When Sn$_{3}$ZnMg$_{4}$ (P4/mmm, No. 123) is calculated with PET-OMAD-S (machine-learned potential), the incompressibility is 48 GPa. We ran BEEF-vdW on Pt$_{4}$SeS$_{3}$ (Pm$\bar{3}$m, No. 221) and found that its incompressibility is 128 GPa. When NbK$_{2}$RbO$_{4}$ (I$\bar{4}$2m, No. 121) is calculated with PBEsol, the incompressibility is 31 GPa. When Ti$_{3}$Hf$_{5}$C$_{2}$N$_{4}$ (P1, No. 1) is calculated with PET-OMAD-S (machine-learned potential), the incompressibility is 200 GPa.